- bare W(110), Mo(CO)6 adsorbed on a full inhibitor layer of octylphosphonic acid (bound by OctPO3H2 → PC8H18O3* + ½ H2; 5.4 per nm²), 1.48 nm² cell: r2SCAN+rVV10 minimum C(molecule)–H(inhibitor) distance 2.76 angstrom, Δz of the precursor's Mo from the undisturbed layer's top heavy atom, positive above it 2.2 angstrom, Bader charge of the adsorbate -0.13 e